{"compound": "Cd3Se2Te", "space_group": "P31m", "system": "antimony incorporated on the cadmium sublattice (next to 4 Se), site fraction 1/18", "method": "PBEsol", "remark": "doubtful: the moment doesn't fit the electron count, so bands are partly filled on this k-mesh", "total spin moment per cell [μB]": 0.750, "highest spin magnetic moment among all atomic sites [μB]": 0.186}
{"compound": "uranium arsenide UAs", "space_group": "Fm-3m", "system": "neutral arsenic vacancy, As-rich limit, 32-atom supercell", "method": "LDA", "remark": "doubtful: it includes the strain energy of another functional's geometry", "formation energy E_f [eV]": 4.47}
{"compound": "AgBSe2", "space_group": "I-42d", "system": "(110) surface, 4.0 Å film", "method": "r2SCAN+D3(BJ)-ATM", "conduction band minimum below the vacuum level [eV]": 3.59}
{"compound": "Ga8P6AsSb", "space_group": "Amm2", "system": "neutral Ga-on-P antisite (site 3 of 3), 32-atom cell, from the pure elements", "method": "LDA", "remark": "doubtful: it includes the strain energy of another functional's geometry", "formation energy E_f [eV]": 1.80}
{"compound": "fcc Fe", "system": "cobalt at a substitutional site, 12.5% Co doping", "method": "LDA+SOC", "density of electronic states g(E) within roughly 0.4 eV on either side of the Fermi level [states/eV per atom]": 2.043, "total spin moment per cell [μB]": 13.22, "highest spin magnetic moment among all atomic sites [μB]": 1.753, "largest orbital moment magnitude on any atom [μB]": 0.077}
{"compound": "Hg3Cd2SeTe4", "space_group": "C2", "method": "HSE06", "calculated Eg [eV]": 0.43}
{"compound": "lutetium cadmium sulfide LuCd8S9", "space_group": "Cm", "system": "middle impurity pair", "method": "MS1", "remark": "doubtful: it includes the strain energy of another functional's geometry", "defect pairing energy (negative when pairing is favourable) [eV]": 0.341}
{"compound": "intermetallic FePt4Ni3(100) slab", "space_group": "I4/mmm", "system": "film 9.5 angstroms in thickness", "method": "r2SCAN", "electron work function [eV]": 5.13}
{"compound": "indium aluminum antimonide InAl2Sb3", "space_group": "Cc", "system": "(010) face, film 20.0 angstroms in thickness", "method": "LDA", "calculated lowest direct band-gap energy E_dir [eV]": 0.786}
{"compound": "CuC3NH4I", "space_group": "P-1", "system": "2D sheet, layer count 1", "method": "PBEsol+D3", "calculated lowest direct band-gap energy E_dir [eV]": 1.050}
{"compound": "ordered Sn0.25Si0.75", "space_group": "P1", "method": "r2SCAN+rVV10", "remark": "doubtful: it includes the strain energy of another functional's geometry", "ΔE_mix vs. P43212 Si and P43212 Sn [meV atom⁻¹]": 94.77}
{"compound": "tantalum aluminum nitride TaAlN2", "space_group": "P3m1", "system": "(11-20) face, film 7.8 angstroms in thickness", "method": "r2SCAN", "density of electronic states g(E) within roughly 0.2 eV on either side of the Fermi level [states/eV per atom]": 0.319}
{"compound": "B3Si", "space_group": "Imma", "method": "PET-OMat-S (machine-learned potential)", "ΔEf [eV atom⁻¹]": -0.03}
{"compound": "intermetallic Cr2Al", "space_group": "P-3m1", "method": "r2SCAN", "a [Å]": 4.073, "lattice parameter c [Å]": 2.538, "crystallographic density Dx [g/cm^3]": 5.963, "average nearest-neighbor distance [Å]": 2.460, "smallest interatomic separation [Å]": 2.420, "lab value": "Cr2Al (I4/mmm): density = 5.633 g/cm³ (X-ray)"}
{"compound": "CdBi2PbO6", "space_group": "R3", "system": "H substituting for O (site 1 of 2), 1 in 24", "method": "r2SCAN", "substitution energy [eV]": 2.93}
{"compound": "Ag2AuGeSe4", "space_group": "I-4", "method": "OFR2", "density of electronic states g(E) within roughly 0.4 eV on either side of the Fermi level [states/eV per atom]": 0.513}